Calculated properties

## ZnMg₈N₆ (P6₃/mcm), (213̄0) surface plane
r2SCAN results
surface energy: 1.53 J/m²

## MgLa₂Sb₄ (P4̄m2), (111) surface plane
r2SCAN+rVV10 results
surface energy: 0.80 J/m²

## Sc2V3O8 (C2), (100) surface
r2SCAN results
surface energy: 0.92 J/m²

## Sr₂MgB₂O₆ (C2/m), (112̄) surface plane
r2SCAN+rVV10 results
surface energy: 0.91 J/m²

## Ni₃Ta₂S₈ (Pbam), (010) surface plane, nonmagnetic calculation
r2SCAN results
surface energy: 0.28 J/m²

## LiMgVO4 (Cmcm), (010) surface
r2SCAN+rVV10 results
surface energy: 0.88 J/m²

## Fe₁₃Re₃ (Amm2), (211) surface plane
r2SCAN results
surface energy: 2.88 J/m²

## monoclinic FeUGe, (112̄) surface plane
r2SCAN results
surface energy: 1.32 J/m²

## ZnPtCe (Pnma), (100) surface plane
r2SCAN results
surface energy: 1.22 J/m²

## CuZr₂Si₄ (Cmcm), (010) surface plane
r2SCAN results
surface energy: 1.80 J/m²

## InMg₂CuS₄ (I4̄2m), (101) surface plane
r2SCAN results
surface energy: 0.67 J/m²

## Cs2Rb2O (Pbam), (101) surface
r2SCAN+rVV10 results
remark: perhaps lowered by a distortion
surface energy: 0.09 J/m²

## ZnCdMg₂O₄ (Pmn2₁), (010) surface plane
r2SCAN results
surface energy: 1.03 J/m²

## HfRe (Pm-3m), (110) surface
r2SCAN results
surface energy: 2.74 J/m²

## Mg7Au2In (P4/mmm), (105) surface
r2SCAN+rVV10 results
surface energy: 0.79 J/m²

## Ca2PtO4 (Pbam), (110) surface
r2SCAN results
remark: may be polar
surface energy: 1.61 J/m²

## Ba₅GeBr₅ (C2/m), (001) surface plane
r2SCAN results
surface energy: 0.22 J/m²

## Sc8As4Se3 (C2/m), (20-1) surface
r2SCAN results
surface energy: 0.68 J/m²

## Mn2FeCr3O8 (R-3m), (01-12) surface
r2SCAN+U results
surface energy: 1.50 J/m²

## Lu₂SrO₄ (Pnma), (100) surface plane
r2SCAN results
surface energy: 1.22 J/m²

## Cu₂BaSiS₄ (I222), (001) surface plane
r2SCAN results
surface energy: 0.33 J/m²

## Y2Mo3Ge4 (P21/c), (011) surface
r2SCAN results
surface energy: 1.63 J/m²

## BiSc₂O (P4/nmm), (103) surface plane
r2SCAN results
remark: perhaps lowered by a distortion
surface energy: 0.12 J/m²

## Ti₃O₅ (C2/m), (001) surface plane
r2SCAN results
surface energy: 0.89 J/m²